Calculated properties

According to r2SCAN on HSE06 geometries, Zn on Si's site in Si2N2O (Cmc21) (charge +1, spin 3/2, about C1 symmetry, nucleus: O with 2 Si at 1.61 to 1.64 Å, 3.57 Å from the atom with the most spin) (remark: not fully relaxed) has a CQ(¹⁷O) of -4.74 MHz and a Voronoi atomic spin population ρ of 0.028 electrons.
At the r²SCAN level, an O atom (bonded to 1 In, 1 Ga and 1 Zn at 1.84 to 2.09 Å) in amorphous InGaZnO4 (cooled at 270 K/ps) (defect-free, quenched sample 5) (remark: such values missed their lab check; a learned potential made the glass) shows a ¹⁷O quadrupolar coupling constant C_Q of 3.96 MHz and an asymmetry parameter η of the electric field gradient tensor of 0.83.
According to PBE0-D3(BJ)//ωB97X-D3(BJ), the gas-phase ligand-exchange reaction RhCl(PF3)2 + Si2H6 → RhH(PF3)2 + SiH3SiH2Cl (remark: not checked against measurements; the saddle lies below the separated products) has an activation enthalpy ΔH‡ at 298 K for the singlet pathway from isolated reactants of -69.5 kJ mol⁻¹.
According to ωB97M-V/C-PCM//B3LYP-D4 with no outer waters, [Ni(H2O)6]²⁺ + C2H6O7P2²⁻ = [Ni(C2H6O7P2)(H2O)4] + 2 H2O (aqueous) (ligand, in any protonation state: 1-hydroxyethane-1,1-diphosphonate) (remark: the same calculation in ωB97M-V/SMD missed its lab check) has a log10 of the stability constant at 25 °C of 24.0.
At the r2SCAN+rVV10 level, Hf(OiPr)4 adsorbed on amorphous HfO2 with 6.7 OH per nm² (coverage 0.42 per nm², intact) (remark: one small patch, and a learned potential made the glass) shows a shortest Hf-O bond length between adsorbate and surface of 2.15 Å, a shortest O-Hf bond length between adsorbate and surface of 2.17 Å, a smallest H-acceptor separation among surface-donated O-H···O hydrogen bonds of 1.59 Å, a largest Δd(Hf-O) on adsorption of 0.236 Å and a largest Δd(C-O) on adsorption of 0.033 Å.
According to LAK on r2SCAN geometries, an O atom (bonded to 1 Ga and 2 Zn; 3.45 Å from the defect) at an O vacancy holding one H (charge +1; as H on metal; the missing O was bonded to 1 In, 1 Ga and 2 Zn; nearest metals Zn at 2.0 Å, Zn at 2.0 Å, In at 2.2 Å, Ga at 2.5 Å and Zn at 3.4 Å) in amorphous InGaZnO_x (In/Ga/Zn molar ratio 1/1/2) (remark: such values missed their lab check; a learned potential made the glass) has a ¹⁷O quadrupolar coupling constant C_Q of 4.07 MHz.
According to ωB97X-D3(BJ), the transition state of the gas-phase ligand exchange In(CH3)3 + SiH(CH3)3 → InH(CH3)2 + Si(CH3)4 (singlet path) has a distance between the In and C atoms of the bond being broken of 2.32 Å, a Mayer bond order (MBO) of the In–C bond being broken of 0.55, a distance between the Si and H atoms of the bond being broken of 1.73 Å, a Mayer bond order (MBO) of the Si–H bond being broken of 0.49, an In-H distance (forming bond) of 1.85 Å and a BO_Mayer(In–H) of the forming bond of 0.41.
According to HISS, V_O with added N near the a-HfO2/a-In3GaZn2O8 interface (0.5 Å into the amorphous In3GaZn2O8 from interface 1) (remark: one site in one model; includes a wider rearrangement of the stack; the same calculation in HSE06 missed its lab check) has an Et − Ev (+4/+3), a-In3GaZn2O8 of 1.86 eV and an Et − Ev (+3/0), a-In3GaZn2O8 of 1.91 eV.
According to RPBE//rev-vdW-DF2, Mo(NH)(CO)* dissociation to Mo(NH)* + CO* on β-Mo2N(001) (Mo/N termination) (remark: an earlier saddle may be higher) has an intrinsic activation energy of the surface step, from the adsorbed reactant of 0.62 eV.
At the r2SCAN+rVV10 level, HCl adsorbed on CH3-terminated Si(111), with one CH3 on each top Si atom (coverage 0.87 per nm², intact) (remark: not checked against measurements) shows an adsorption energy E_ads (negative = exothermic) of -0.14 eV.
At the PBEsol on r2SCAN geometries level, vacancy-mediated Pt diffusion in titanium carbide (No. 225) (on C's site, paired with a vacancy of C) (remark: the same calculation in r2SCAN missed its lab check) shows an activation energy of diffusion at a fixed vacancy concentration of 2.40 eV.
According to LDA, 3-layer WS2 with AbA BcB CaC stacking (sites lettered from the bottom, anions in capitals, doped by two symmetric gates, carriers at 300 K, atoms held fixed) (remark: not checked against measurements) has a fractional carrier population of layer 1 from the bottom at a p-type doping of 3×10¹³ cm⁻² of 0.17, a fractional carrier population of layer 2 from the bottom at a p-type doping of 3×10¹³ cm⁻² of 0.53, a fractional carrier population of layer 3 from the bottom at a p-type doping of 3×10¹³ cm⁻² of 0.30, a fractional carrier population of layer 1 from the bottom at a p-type doping of 1×10¹³ cm⁻² of 0.16, a fractional carrier population of layer 2 from the bottom at a p-type doping of 1×10¹³ cm⁻² of 0.56 and a fractional carrier population of layer 3 from the bottom at a p-type doping of 1×10¹³ cm⁻² of 0.29.
At the r²SCAN level, an In atom (bonded to 6 O at 2.11 to 2.29 Å) in amorphous InGaZnO_x (In/Ga/Zn molar ratio 2/2/1) (defect-free, quenched sample 7) (remark: such values missed their lab check, which had only other elements; a learned potential made the glass) shows an indium-115 quadrupolar coupling C_Q of -186 MHz and an asymmetry parameter η of the electric field gradient tensor of 0.66.
According to r²SCAN, Si on B's site in BN (F-43m) (in its lowest form at each charge) (remark: not checked against measurements) has a relaxation volume in charge state +1 with the Fermi level at the valence band maximum of 6.9 Å^3, a defect relaxation volume in charge state +1 at EF = E_CBM of 7.4 Å^3, a slope of defect formation energy vs. (001) biaxial tensile strain, charge state +1, Fermi level at VBM of -265 meV/% and a formation energy change per unit tensile strain under [110] uniaxial stress, q = +1, EF at the valence band maximum of -133 meV/%.
At the HSE06 ΔSCF on r2SCAN geometries level, an In atom (with a share of the trapped electrons; neighbours O at 2.08, 2.13 and 2.26 Å; nearest metal Ga at 2.59 Å; 3.59 Å from the defect) at interstitial H (charge -1; as a hydroxyl; nearest metals In at 2.6 Å, In at 2.7 Å, Ga at 2.9 Å, Ga at 3.0 Å and Ga at 3.2 Å) in a-InGaO (In:Ga = 1:2) (remark: not checked against measurements; a learned potential made the glass; metals trap two of the electrons, and in HSE06 such forms are almost never as stable as charge +1; includes a lasting rearrangement of the glass; without the cell's charged background, about 0.2 eV higher per unit of positive charge) shows a XPS chemical shift ΔEb of the In 3d level relative to its mean in the defect-free film of -0.81 eV.
According to r2SCAN (VASP), Te on Ru's site at the intrinsic stacking fault on (111) in Ru (Fm-3m) (relative to its site in the bulk) (remark: not checked against measurements; the reference site may not be converged) has a segregation energy in a hexagonally stacked layer 1.1 Å from the fault centre of 0.852 eV, a site energy at 3.2 Å from the fault center (cubic stacking) of 0.294 eV, a site energy at 5.4 Å from the fault center (cubic stacking) of -0.026 eV and a site energy at 9.8 Å from the fault center (cubic stacking) of -0.045 eV.